Simulation summary

K4H3Br in Pm-3m / PBE / CBM effective mass 0.55 m0